Computed values

model 3 of the SiO2/Si(001) interface, Si atom (bonded to 3 Si at 2.38 to 2.40 Å; 0.0 Å from the defect's centre; 0.6 Å into the Si from the interface) at a Si dangling bond (backed by three Si) (charge -1; 0.6 Å into the Si from the interface) in a stack by PBEsol ΔSCF on HSE06 geometries (remark: atoms' shifts narrowly missed their lab check; one small model of the interface; the frozen core made Si's shifts 12% too large in test molecules) => ΔBE(Si 2p) vs. the interior mean of defect-free Si -1.19 eV, ΔE_init(Si 2p) relative to the mean binding energy inside the defect-free Si -1.09 eV, final-state component of the Si 2p CLS (vs. defect-free Si interior average) -0.10 eV